With r2SCAN+rVV10, we obtain for a freestanding anatase (I41/amd) TiO2 (101) slab with 5 cation layers (pristine surface) (remark: not checked against measurements) a surface stress along the cell's 3.77 Å edge (positive if tensile) of 2.29 N/m, a surface stress perpendicular to the cell's 3.77 Å edge (positive if tensile) of 0.44 N/m and a magnitude of the shear surface stress along the cell's 3.77 Å edge of 0.00 N/m.